Computed values

Q: What does LDA on r2SCAN+rVV10 geometries give for a t-HfO2 (110) slab in vacuum (P42/nmc, 6 cation layers) (indexed on a 3.6 × 3.6 × 5.2 Å cell, with 1 × (O replaced by 2 Cl) on each face per 26 Å² cell) (remark: not checked against measurements; the film left that phase as it relaxed, and what it became depends on the search)?
A: The surface excess energy per unit area, averaged over the top and bottom surfaces and referenced to the crystal and free HCl and H2O at 0 K is 0.766 J/m^2, the energy above the monoclinic bulk (space group P21/c), with HCl and H2O referenced to the free molecules at 0 K is 321.7 meV per cation and the magnitude of the vacuum-level step across the film is 0.00 eV.